Compound  System  Method  Remark  Result
amorphous phase of In-Ga-Zn-O with 3:2:1 cation stoichiometry  Ga atom (bonded to 4 O; 2.67 Å from the defect) at an O vacancy (charge +2; the missing O was bonded to 1 In and 2 Ga; nearest metals In at 1.9 Å, Ga at 2.2 Å, Ga at 2.7 Å, Ga at 3.4 Å and Ga at 3.5 Å)  LAK on r2SCAN geometries  such values missed their lab check; a learned potential made the glass; includes a lasting rearrangement of the glass; the sign means little, as η is near 1  ⁷¹Ga quadrupolar coupling constant C_Q -17.1 MHz
amorphous phase of In-Ga-Zn-O with 1:3:6 cation stoichiometry  Ga atom (bonded to 4 O at 1.83 to 1.91 Å) (the higher in coupling of 2 such), sample 5, generated by quenching, no defect introduced  r2SCAN with semicore states  such values missed their lab check; a learned potential made the glass  ⁷¹Ga quadrupolar coupling constant C_Q 15.1 MHz
amorphous ternary oxide containing indium and gallium in a mole ratio of 1 to 2  Ga atom (bonded to 5 O; 2.76 Å from the defect) at an O vacancy with one H 2.7 Å away (charge -1; as H on metal; the missing O was bonded to 1 In and 2 Ga; the metals nearest to the vacant site are Ga at 0.8 Å, In at 2.3 Å, Ga at 2.8 Å, Ga at 3.2 Å and Ga at 3.5 Å)  HSE06 on r2SCAN geometries  such values missed their lab check; a learned potential made the glass; metals trap two of the electrons, and in HSE06 such forms are almost never as stable as charge +1  ⁷¹Ga quadrupolar coupling constant C_Q -24.6 MHz
amorphous ternary oxide containing indium and gallium in a mole ratio of 1 to 5  Ga atom (bonded to 4 O; 3.19 Å from the defect) at an O vacancy (charge +2; the missing O was bonded to 4 Ga; nearest metals Ga at 2.1 Å, Ga at 2.3 Å, Ga at 2.4 Å, Ga at 2.7 Å and Ga at 3.1 Å)  LAK on r2SCAN geometries  such values missed their lab check; a learned potential made the glass; includes a lasting rearrangement of the glass; the sign means little, as η is near 1  ⁷¹Ga quadrupolar coupling constant C_Q 20.4 MHz
amorphous Ga-Zn oxide (Ga:Zn = 2:1)  Ga atom (bonded to 5 O; 3.49 Å from the defect) at an O vacancy holding one H (charge -1; as H on metal; the missing O was bonded to 3 Ga; nearest metals Ga at 1.2 Å, Ga at 1.8 Å, Ga at 2.8 Å, Ga at 2.9 Å and Zn at 3.5 Å)  DFT (r2SCAN)  such values missed their lab check; a learned potential made the glass; metals trap two of the electrons  ⁷¹Ga quadrupolar coupling constant C_Q 9.2 MHz; asymmetry η_Q of the quadrupole coupling tensor 0.28
a-InGaZnO4 (low density, 5.24 g/cc)  Ga atom (bonded to 4 O; 2.78 Å from the defect) at an O vacancy with one H 2.5 Å away (charge -1; as H on metal; the missing O was bonded to 2 In and 2 Zn; the metals nearest to the vacant site are In at 1.7 Å, Zn at 1.8 Å, In at 2.1 Å, Zn at 2.3 Å and Ga at 3.4 Å)  LAK on r2SCAN geometries  such values missed their lab check; a learned potential made the glass; it may ionize in a larger cell; metals trap two of the electrons, and in HSE06 such forms are almost never as stable as charge +1  ⁷¹Ga quadrupolar coupling constant C_Q 25.7 MHz
amorphous ternary oxide containing gallium and zinc in a mole ratio of 5 to 1  Ga atom (with a share of the trapped electrons; neighbours O at 1.86, 1.94, 1.97 and 2.02 Å; nearest metal Ga at 2.60 Å; 1.61 Å from the defect) at an O vacancy (charge 0; the missing O was bonded to 3 Ga; nearest metals Ga at 1.4 Å, Ga at 1.6 Å, Ga at 2.0 Å, Ga at 2.8 Å and Zn at 3.1 Å)  HSE06 on r2SCAN geometries  such values missed their lab check; a learned potential made the glass  ⁷¹Ga quadrupolar coupling constant C_Q 10.8 MHz; asymmetry η_Q of the quadrupole coupling tensor 0.46
amorphous phase of In-Ga-Zn-O with 1:2:1 cation stoichiometry  Ga atom (bonded to 4 O; 3.27 Å from the defect) at interstitial H (charge -1; as a hydroxyl; nearest metals In at 2.6 Å, In at 2.6 Å, Ga at 2.7 Å, Ga at 2.8 Å and Ga at 3.0 Å)  HSE06 on r2SCAN geometries  such values missed their lab check; a learned potential made the glass; metals trap two of the electrons, and in HSE06 such forms are almost never as stable as charge +1; includes a lasting rearrangement of the glass; the sign means little, as η is near 1  ⁷¹Ga quadrupolar coupling constant C_Q 18.7 MHz
amorphous In-Ga-Zn oxide (In:Ga:Zn = 2:1:2)  Ga atom (bonded to 4 O; 2.76 Å from the defect) at interstitial H (charge +1; as a hydroxyl; nearest metals Zn at 2.4 Å, Zn at 2.4 Å, In at 2.5 Å, In at 2.6 Å and Ga at 2.7 Å)  HSE06 on r2SCAN geometries  such values missed their lab check; a learned potential made the glass; the sign means little, as η is near 1  ⁷¹Ga quadrupolar coupling constant C_Q -15.4 MHz
amorphous Ga2O3 (a-Ga2O3)  Ga atom (bonded to 6 O; 3.80 Å from the defect) at an O vacancy holding one H (charge +1; as H on metal; the missing O was bonded to 3 Ga; nearest metals Ga at 2.0 Å, Ga at 2.0 Å, Ga at 2.2 Å, Ga at 3.1 Å and Ga at 3.3 Å)  DFT (r2SCAN)  such values missed their lab check; a learned potential made the glass; the sign means little, as η is near 1  ⁷¹Ga quadrupolar coupling constant C_Q 7.5 MHz; asymmetry η_Q of the quadrupole coupling tensor 0.92
amorphous Ga-Zn oxide (Ga:Zn = 1:2)  Ga atom (neighbours O at 1.80, 1.84 and 1.85 Å; H at 1.68 Å; nearest metal Zn at 2.93 Å; 1.68 Å from the defect) at an O vacancy holding one H (charge +1; as H on metal; the missing O was bonded to 1 Ga and 2 Zn; nearest metals Ga at 1.8 Å, Zn at 1.9 Å, Zn at 2.6 Å, Zn at 3.4 Å and Ga at 3.4 Å)  DFT (r2SCAN)  such values missed their lab check; a learned potential made the glass  ⁷¹Ga quadrupolar coupling constant C_Q -9.8 MHz; asymmetry η_Q of the quadrupole coupling tensor 0.66
amorphous In-Ga-Zn oxide (In:Ga:Zn = 3:1:2)  Ga atom (with a share of the trapped electrons; neighbours O at 1.91, 1.91 and 1.93 Å; nearest metal Zn at 2.42 Å; 1.98 Å from the defect) at an O vacancy holding one H (charge -1; as H on metal; the missing O was bonded to 1 In, 1 Ga and 2 Zn; nearest metals Ga at 2.0 Å, Zn at 2.1 Å, Zn at 2.1 Å, In at 2.5 Å and Ga at 3.3 Å)  LAK on r2SCAN geometries  such values missed their lab check; a learned potential made the glass; it may ionize in a larger cell; metals trap two of the electrons, and in HSE06 such forms are almost never as stable as charge +1; the sign means little, as η is near 1  ⁷¹Ga quadrupolar coupling constant C_Q -18.1 MHz; asymmetry η_Q of the quadrupole coupling tensor 0.85